Computed values

rhombohedral Pb4HgSTe4 (space group R3m) | PBEsol (remark: without LO-TO splitting) | maximum zone-center phonon frequency (no LO-TO splitting) 182 cm-1